We ran r2SCAN+rVV10 on one triplet O2 molecule in a-ZrSiO4 (at one cell's bottleneck, in a ring of 2 Zr, 4 Si and 6 O atoms, centred 1.7 Å from the nearest atom of the undisturbed glass, closest contact O to O 2.41 Å) (remark: not checked against measurements; a learned potential made the glass; the search can miss sites where the gas takes an electron or reacts) and found that its activation energy for permeation, from the gas phase to the top of the easiest path through the glass is 1.99 eV, its energy barrier for diffusion along the easiest path through the glass (highest point minus lowest-energy site) is 2.29 eV and its ΔZPE (permeation barrier) is 0.06 eV.
We ran PBE0-D3(BJ) on r2SCAN+rVV10 geometries on one Ne atom in a-Ga2O3 (at one cell's bottleneck, in a ring of 5 Ga and 5 O atoms, centred 1.47 Å from the nearest atom of the undisturbed glass, closest contact Ne to O 2.34 Å) (remark: not checked against measurements; a learned potential made the glass; bonds of the glass change) and found that its activation energy for permeation, from the gas phase to the top of the easiest path through the glass is 2.15 eV and its energy barrier for diffusion along the easiest path through the glass (highest point minus lowest-energy site) is 1.60 eV.
We ran r2SCAN+rVV10 on one H2O molecule in a-CaMgSi2O6 (at one cell's bottleneck, in a ring of 3 Mg, 2 Si and 5 O atoms, centred 1.52 Å from the nearest atom of the undisturbed glass, closest contact H to O 1.54 Å) (remark: not checked against measurements; a learned potential made the glass; bonds of the glass change; for the intact gas, which may also react with the glass; one of the path's saddles is unconfirmed, so the barrier may be too low; a lower path may be missing) and found that its activation energy for permeation, from the gas phase to the top of the easiest path through the glass is 0.29 eV, its energy barrier for diffusion along the easiest path through the glass (highest point minus lowest-energy site) is 1.71 eV and its ΔZPE (permeation barrier) is 0.13 eV.
We ran PBE0-D3(BJ) on r2SCAN+rVV10 geometries on one N2 molecule in a-Nb2O5 (at one cell's bottleneck, in a ring of 5 Nb and 5 O atoms, centred 1.98 Å from the nearest atom of the undisturbed glass, closest contact N to O 2.29 Å) (remark: not checked against measurements; a learned potential made the glass; bonds of the glass change) and found that its activation energy for permeation, from the gas phase to the top of the easiest path through the glass is 2.90 eV and its energy barrier for diffusion along the easiest path through the glass (highest point minus lowest-energy site) is 2.78 eV.
When one Ar atom in a-SnO2 (at one cell's bottleneck, in a ring of 5 Sn and 5 O atoms, centred 1.59 Å from the nearest atom of the undisturbed glass, closest contact Ar to O 2.43 Å) is calculated with PBE0-D3(BJ) on r2SCAN+rVV10 geometries (remark: not checked against measurements; a learned potential made the glass; bonds of the glass change; a lower path may be missing), the activation energy for permeation, from the gas phase to the top of the easiest path through the glass is 5.11 eV and the energy barrier for diffusion along the easiest path through the glass (highest point minus lowest-energy site) is 3.33 eV.
When one Ne atom in amorphous TiSi2O6 (at one cell's bottleneck, in a ring of 1 Ti, 7 Si and 8 O atoms, centred 1.75 Å from the nearest atom of the undisturbed glass, closest contact Ne to O 2.46 Å) is calculated with PBE0-D3(BJ) on r2SCAN+rVV10 geometries (remark: not checked against measurements; a learned potential made the glass), the activation energy for permeation, from the gas phase to the top of the easiest path through the glass is 0.46 eV and the energy barrier for diffusion along the easiest path through the glass (highest point minus lowest-energy site) is 0.54 eV.
We ran r2SCAN+rVV10 on one Ar atom in a-LaAlO3 (at one cell's bottleneck, in a ring of 1 Al, 3 La and 4 O atoms, centred 1.14 Å from the nearest atom of the undisturbed glass, closest contact Ar to O 2.52 Å) (remark: not checked against measurements; a learned potential made the glass; bonds of the glass change) and found that its activation energy for permeation, from the gas phase to the top of the easiest path through the glass is 3.69 eV, its energy barrier for diffusion along the easiest path through the glass (highest point minus lowest-energy site) is 2.58 eV and its ΔZPE (permeation barrier) is 0.03 eV.
When one triplet O2 molecule in a-GeS2 (diffusion bottleneck in a single cell, its center 2.62 Å from the closest atom of the guest-free glass, closest contact d(O–S) = 2.84 Å) is calculated with r2SCAN+rVV10 (remark: not checked against measurements; a learned potential made the glass; the search can miss sites where the gas takes an electron or reacts; the top is approximate, as no saddle converged), the activation energy for permeation, from the gas phase to the top of the easiest path through the glass is 0.23 eV, the energy barrier for diffusion along the easiest path through the glass (highest point minus lowest-energy site) is 0.51 eV and the ΔZPE (permeation barrier) is 0.03 eV.
When one N2 molecule in a-MgAl2O4 (diffusion bottleneck in a single cell, its center 1.59 Å from the closest atom of the guest-free glass, closest contact d(N–Mg) = 2.17 Å) is calculated with PBE0-D3(BJ) on r2SCAN+rVV10 geometries (remark: not checked against measurements; a learned potential made the glass; bonds of the glass change; what the saddle joins is unconfirmed; a lower path may be missing; the top is approximate, as no saddle converged), the activation energy for permeation, from the gas phase to the top of the easiest path through the glass is 3.78 eV and the energy barrier for diffusion along the easiest path through the glass (highest point minus lowest-energy site) is 3.25 eV.
When one N2 molecule in amorphous SiOₓ with x = 1.75 (modelled as Si40O70) (at one cell's bottleneck, in a ring of 7 Si and 6 O atoms, centred 2.38 Å from the nearest atom of the undisturbed glass, closest contact N to O 2.63 Å) is calculated with PBE0-D3(BJ) on r2SCAN+rVV10 geometries (remark: not checked against measurements; the glass is a bond-switching model), the activation energy for permeation, from the gas phase to the top of the easiest path through the glass is 0.54 eV and the energy barrier for diffusion along the easiest path through the glass (highest point minus lowest-energy site) is 0.84 eV.
We ran PBE0-D3(BJ) on r2SCAN+rVV10 geometries on one NH3 molecule in BSG (Si30B8O72, B:Si = 4:15) (at one cell's bottleneck, in a ring of 7 Si and 7 O atoms, centred 1.27 Å from the nearest atom of the undisturbed glass, closest contact H to O 1.86 Å) (remark: not checked against measurements; the glass is a bond-switching model; a lower path may be missing) and found that its activation energy for permeation, from the gas phase to the top of the easiest path through the glass is 0.64 eV and its energy barrier for diffusion along the easiest path through the glass (highest point minus lowest-energy site) is 1.70 eV.
We ran PBE0-D3(BJ) on r2SCAN+rVV10 geometries on one Xe atom in hydrogenated amorphous SiCN with 21 atomic percent hydrogen (simulated as Si46N32C26H28) (at one cell's bottleneck, in a ring of 10 Si, 6 C and 4 N atoms, centred 1.83 Å from the nearest atom of the undisturbed glass, closest contact Xe to H 2.49 Å) (remark: not checked against measurements; the glass is a bond-switching model) and found that its activation energy for permeation, from the gas phase to the top of the easiest path through the glass is 1.36 eV.
We ran rev-vdW-DF2 on r2SCAN+rVV10 geometries on one N2 molecule in a-Y2O3 (at one cell's bottleneck, in a ring of 4 Y and 4 O atoms, centred 1.4 Å from the nearest atom of the undisturbed glass, closest contact N to O 2.30 Å) (remark: not checked against measurements; a learned potential made the glass; bonds of the glass change; one of the path's saddles is unconfirmed, so the barrier may be too low; a lower path may be missing) and found that its activation energy for permeation, from the gas phase to the top of the easiest path through the glass is 3.33 eV and its energy barrier for diffusion along the easiest path through the glass (highest point minus lowest-energy site) is 2.99 eV.
We ran r2SCAN+rVV10 on one triplet O2 molecule in a-ZrO2 (diffusion bottleneck in a single cell, its center 0.95 Å from the closest atom of the guest-free glass, closest contact d(O–Zr) = 2.18 Å) (remark: not checked against measurements; a learned potential made the glass; bonds of the glass change; the search can miss sites where the gas takes an electron or reacts; for the intact gas, which may also react with the glass; the gas reacts beyond the saddle; a structure isn't fully relaxed; the gas is partly an ion, which semilocal DFT favours; some of the gas's spin passes to the glass; the top is approximate, as no saddle converged) and found that its activation energy for permeation, from the gas phase to the top of the easiest path through the glass is 3.04 eV, its energy barrier for diffusion along the easiest path through the glass (highest point minus lowest-energy site) is 2.25 eV and its ΔZPE (permeation barrier) is 0.05 eV.
We ran r2SCAN on r2SCAN+rVV10 geometries on one H2O molecule in amorphous GeSe2 (at one cell's bottleneck, centred 2.47 Å from the nearest atom of the undisturbed glass, closest contact H to Se 2.38 Å) (remark: not checked against measurements; a learned potential made the glass; bonds of the glass change; a lower path may be missing; the top is approximate, as no saddle converged) and found that its activation energy for permeation, from the gas phase to the top of the easiest path through the glass is 0.29 eV and its energy barrier for diffusion along the easiest path through the glass (highest point minus lowest-energy site) is 0.62 eV.
We ran r2SCAN+rVV10 on one N2 molecule in Si-rich a-SiN:H with 13 at.% H (Si52N56H16 model) (at one cell's bottleneck, in a ring of 6 Si and 3 N atoms, centred 1.44 Å from the nearest atom of the undisturbed glass, closest contact N to N 2.18 Å) (remark: not checked against measurements; the glass is a bond-switching model; for the intact gas, which may also react with the glass; the gas is partly an ion, which semilocal DFT favours) and found that its activation energy for permeation, from the gas phase to the top of the easiest path through the glass is 4.75 eV, its energy barrier for diffusion along the easiest path through the glass (highest point minus lowest-energy site) is 4.48 eV and its ΔZPE (permeation barrier) is 0.06 eV.
We ran PBE0-D3(BJ) on r2SCAN+rVV10 geometries on one HCl molecule in a-SiO2 (normal density, bond-switching model) (diffusion bottleneck in a single cell, its center 2.49 Å from the closest atom of the guest-free glass, closest contact d(H–O) = 2.55 Å) (remark: not checked against measurements; the glass is a bond-switching model; the gas only turns or shifts at the saddle; the top is approximate, as no saddle converged) and found that its activation energy for permeation, from the gas phase to the top of the easiest path through the glass is 0.44 eV and its energy barrier for diffusion along the easiest path through the glass (highest point minus lowest-energy site) is 0.87 eV.
When one N2 molecule in amorphous HfAl2O5 is calculated with rev-vdW-DF2 on r2SCAN+rVV10 geometries (remark: not checked against measurements; a learned potential made the glass; for the intact gas, which may also react with the glass; in some cells the gas is partly an ion, which semilocal DFT favours, or one of the path's saddles is unconfirmed, so the barrier may be too low, or a lower path may be missing, or the gas reacts beyond the saddle), the median E_a for permeation (highest transition state on the easiest route through the glass vs. the free gas, n = 5 cells) is 4.69 eV.
We ran r2SCAN+rVV10 on one triplet O2 molecule in a-Y2Si2O7 (at one cell's bottleneck, in a ring of 2 Y, 4 Si and 6 O atoms, centred 1.34 Å from the nearest atom of the undisturbed glass, closest contact O to O 2.39 Å) (remark: not checked against measurements; a learned potential made the glass; bonds of the glass change; the search can miss sites where the gas takes an electron or reacts; a lower path may be missing) and found that its activation energy for permeation, from the gas phase to the top of the easiest path through the glass is 2.35 eV, its energy barrier for diffusion along the easiest path through the glass (highest point minus lowest-energy site) is 2.22 eV and its ΔZPE (permeation barrier) is 0.05 eV.
We ran PBE0-D3(BJ) on r2SCAN+rVV10 geometries on one He atom in a-GeSe (at one cell's bottleneck, in a ring of 11 Ge and 8 Se atoms, centred 2.29 Å from the nearest atom of the undisturbed glass, closest contact He to Ge 2.53 Å) (remark: not checked against measurements; a learned potential made the glass) and found that its activation energy for permeation, from the gas phase to the top of the easiest path through the glass is 0.72 eV and its energy barrier for diffusion along the easiest path through the glass (highest point minus lowest-energy site) is 0.67 eV.
We ran r2SCAN+rVV10 on one H2 molecule in amorphous In2O3 (at one cell's bottleneck, in a ring of 4 In and 4 O atoms, centred 1.81 Å from the nearest atom of the undisturbed glass, closest contact H to O 1.89 Å) (remark: not checked against measurements; a learned potential made the glass; bonds of the glass change; for the intact gas, which may also react with the glass) and found that its activation energy for permeation, from the gas phase to the top of the easiest path through the glass is 1.59 eV, its energy barrier for diffusion along the easiest path through the glass (highest point minus lowest-energy site) is 1.01 eV and its ΔZPE (permeation barrier) is 0.17 eV.
We ran r2SCAN+rVV10 on one triplet O2 molecule in a-Al2O3 (at one cell's bottleneck, in a ring of 5 Al and 5 O atoms, centred 1.92 Å from the nearest atom of the undisturbed glass, closest contact O to Al 2.14 Å) (remark: not checked against measurements; a learned potential made the glass; the search can miss sites where the gas takes an electron or reacts; for the intact gas, which may also react with the glass; the gas is partly an ion, which semilocal DFT favours; some of the gas's spin passes to the glass; a lower path may be missing) and found that its activation energy for permeation, from the gas phase to the top of the easiest path through the glass is 3.77 eV, its energy barrier for diffusion along the easiest path through the glass (highest point minus lowest-energy site) is 3.34 eV and its ΔZPE (permeation barrier) is 0.06 eV.
We ran rev-vdW-DF2 on r2SCAN+rVV10 geometries on one Cl2 molecule in organosilicate glass (SiCOH) with one methyl group to each Si (modelled as Si22C22O33H66) (remark: not checked against measurements; the glass is a bond-switching model; for the intact gas, which may also react with the glass; in some cells what the saddle joins is unconfirmed, or the barrier is only a lower bound for its path, or a lower path may be missing, or one of the path's saddles is unconfirmed, so the barrier may be too low, or the top is approximate, as no saddle converged) and found that its median E_a for permeation (highest transition state on the easiest route through the glass vs. the free gas, n = 5 cells) is 0.51 eV and its median E_a for diffusion (highest transition state on the easiest route through the glass vs. the most stable site, n = 5 cells) is 0.93 eV.
We ran r2SCAN+rVV10 on one triplet O2 molecule in a-La2Si2O7 (at one cell's bottleneck, in a ring of 2 La, 2 Si and 4 O atoms, centred 2 Å from the nearest atom of the undisturbed glass, closest contact O to O 2.37 Å) (remark: not checked against measurements; a learned potential made the glass; bonds of the glass change; the search can miss sites where the gas takes an electron or reacts; a lower path may be missing) and found that its activation energy for permeation, from the gas phase to the top of the easiest path through the glass is 1.76 eV, its energy barrier for diffusion along the easiest path through the glass (highest point minus lowest-energy site) is 1.70 eV and its ΔZPE (permeation barrier) is 0.06 eV.